DFT results

4H-stannic sulfide, +2% biaxial strain in the (0001) plane, other dimensions held
functional: DD-r2SCANH
calculated smallest direct gap: 2.628 eV
expt.: unstrained SnS2 (CdI2 type (C6), P-3m1): smallest direct gap 2.88 eV (direct transition, optical absorption)

rhombohedral magnesium zinc tungsten oxide (MgZn2WO6) [R3]
functional: QSGW
calculated smallest direct gap: 5.687 eV